Calculated properties

We ran PBEsol on r2SCAN geometries on one impact of a neutral 50 eV Ar atom on fluorinated monoclinic HfO2(-111), with 18.3 F per nm² (incident along the normal, aimed at a point 0.1 Å from the highest atom, which is F, on a line that passes 0.08 Å from F 1.8 Å above the top and 0.69 Å from Hf at the top, slab at 0 K) (remark: not checked against measurements; one trajectory, not a mean) and found that its lasting energy change (of the relaxed slab and whatever left it, at rest, over the untouched slab and the free projectile) is 7.97 eV.

When GaAlAs2 (P-4m2) with Si on 12.5% of the Ga sites (1.4×10²¹ cm⁻³) (ordered alloy, periodic array of neutral dopants, at the undoped r2SCAN lattice, no spin-orbit coupling) is calculated with LAK on r2SCAN geometries (remark: not checked against measurements), the band velocity relative to the undoped band's (corrected for the array's band folding, at the Fermi surface) is 1, the spectral weight kept by the unfolded band (at the Fermi surface) is 87 %, the share of the band on Si (at the Fermi surface) is 11 % and the share of the band on the replaced atom before doping (at the Fermi surface) is 6.1 %.